Simulation summary

Formula  Symmetry  System  Theory  Result
rhombohedral Cd2 Hg1 Se3  #146  Cd<sub>Hg</sub><sup>0</sup> defect (site 2 of 2), 24 atoms/cell  GGA-PBEsol  calculated highest occupied to lowest unoccupied eigenvalue gap 0.102 eV
orthorhombic K2 P3  #70  Ba<sub>K</sub> defect (8-fold site), 1 out of 16  r²SCAN+D3(BJ)-ATM  energy of substitution -0.52 eV